At the TASK level, hydrogen interstitial near the heterointerface of an amorphous HfO₂ film on amorphous InGa₃Zn₂O₈ (4.9 Å into the amorphous InGa3Zn2O8 from interface 1, bonded to 1 O at charge +1, bonded to 1 Ga + 1 Zn at charge -1) (remark: one site in one model; one charge is only metastable; a charge may be bound only by the small cell; its depth differs with its charge; the same calculation in HSE06 missed its lab check) shows a transition level above valence band of amorphous InGa3Zn2O8 (+1/0) of 5.23 eV.
At the hybrid DFT (HSE06) level, O vacancy in the vicinity of the a-InGa₃Zn₂O₈/a-Al₂O₃ interface (1.6 Å into the amorphous InGa3Zn2O8 from interface 2, at a site bonded to 1 Ga + 2 Zn) (remark: one site in one model; a metastable level; the glass itself may hold the carrier; this method missed its lab check) shows a transition level above valence band of amorphous InGa3Zn2O8 (+1/0) of 2.58 eV, a transition level below conduction band of amorphous InGa3Zn2O8 (+1/0) of 0.28 eV, a transition level above valence band of amorphous Al2O3 (+1/0) of 2.19 eV and a transition level below conduction band of amorphous Al2O3 (+1/0) of 3.24 eV.